compound; theory; remark; result
decomposition of chemisorbed or physisorbed SiF₂I to surface-bound SiF₂ and I on Ni/Si-terminated NiSi(111); harmonic transition-state theory on RPBE//rev-vdW-DF2; -; "log10 k_fwd (s⁻¹) at 200 °C 10.0; log10 k_fwd (s⁻¹) at 300 °C 10.4; log10 k_fwd (s⁻¹) at 400 °C 10.7; log₁₀(k_−1/s⁻¹), reverse step, per site with θ = 1 for each reacting adsorbate, T = 300 °C 5.1"
the reaction CH3C(C)CHC(CH3)CHO* → CH3C(C)CHC(CH3)CO* + H* on Ru(0001); harmonic transition-state theory on rev-vdW-DF2; this method missed its lab check on barriers; "log10 k_fwd (s⁻¹) at 200 °C 12.8; log10 k_fwd (s⁻¹) at 300 °C 12.8; log10 k_fwd (s⁻¹) at 400 °C 12.9; log₁₀(k_−1/s⁻¹), reverse step, per site with θ = 1 for each reacting adsorbate, T = 300 °C 5.8"
loss of one H atom from adsorbed AlH₃Br to the surface, forming AlH₂Br* and H*, on Al-terminated Al₃Ta(110); harmonic transition-state theory on RPBE//rev-vdW-DF2; -; "log10 k_fwd (s⁻¹) at 200 °C 11.4; log10 k_fwd (s⁻¹) at 300 °C 11.7; log10 k_fwd (s⁻¹) at 400 °C 12.0; log₁₀(k_−1/s⁻¹), reverse step, per site with θ = 1 for each reacting adsorbate, T = 300 °C 12.1"
the reaction SiH3N(CH3)2* → N(CH3)2* + SiH3* on Si-terminated MnP-type RhSi(011) (axes b < a < c); harmonic transition-state theory on optB88-vdW//rev-vdW-DF2; "the same calculation in rev-vdW-DF2 missed its lab check on barriers; it probably has a faster way to split"; "log10 k_fwd (s⁻¹) at 200 °C 6.4; log10 k_fwd (s⁻¹) at 300 °C 7.6; log10 k_fwd (s⁻¹) at 400 °C 8.4; log₁₀(k_−1/s⁻¹), reverse step, per site with θ = 1 for each reacting adsorbate, T = 300 °C 3.9; log10 of the fraction of gas-phase collisions with the surface that lead to reaction at 300 °C 0.0"
the reaction CH3CH(CH3)NCCH2* → CH3CH(CH3)N* + CH2C* on Al/Ni-terminated NiAl(110); harmonic transition-state theory on optB88-vdW//rev-vdW-DF2; the same calculation in rev-vdW-DF2 missed its lab check on barriers; "log10 k_fwd (s⁻¹) at 200 °C 2.3; log10 k_fwd (s⁻¹) at 300 °C 4.1; log10 k_fwd (s⁻¹) at 400 °C 5.4; log₁₀(k_−1/s⁻¹), reverse step, per site with θ = 1 for each reacting adsorbate, T = 300 °C 1.1; log10 of the fraction of gas-phase collisions with the surface that lead to reaction at 300 °C -0.1"
the reaction W(Cp)* + O* → W(cyclo[CCHCHCHCH])* + OH* on W(110); harmonic transition-state theory on RPBE//rev-vdW-DF2; -; "log10 of the forward rate constant in site⁻¹ s⁻¹ at 200 °C and unit coverages -4.8; log10 of the forward rate constant in site⁻¹ s⁻¹ at 300 °C and unit coverages -1.9; log10 of the forward rate constant in site⁻¹ s⁻¹ at 400 °C and unit coverages 0.2; log₁₀(k_−1/s⁻¹), reverse step, per site with θ = 1 for each reacting adsorbate, T = 300 °C 12.2"
Al(C₂H₅)₃* → Al(C₂H₅)₂* + C₂H₅* reaction on aluminum-terminated γ-TiAl(110); harmonic transition-state theory on optB88-vdW//rev-vdW-DF2; "the same calculation in rev-vdW-DF2 missed its lab check on barriers; it probably has a faster way to split; a reactant or product has no intact minimum"; "log10 k_fwd (s⁻¹) at 200 °C 12.5; log10 k_fwd (s⁻¹) at 300 °C 12.5; log10 k_fwd (s⁻¹) at 400 °C 12.6; log10 of the fraction of gas-phase collisions with the surface that lead to reaction at 300 °C 0.0"
*CH₃CHCH → *CH₃CCH + *H over Rh(211); harmonic transition-state theory on RPBE//rev-vdW-DF2; -; "log10 k_fwd (s⁻¹) at 200 °C 6.9; log10 k_fwd (s⁻¹) at 300 °C 7.9; log10 k_fwd (s⁻¹) at 400 °C 8.7; log₁₀(k_−1/s⁻¹), reverse step, per site with θ = 1 for each reacting adsorbate, T = 300 °C 6.9"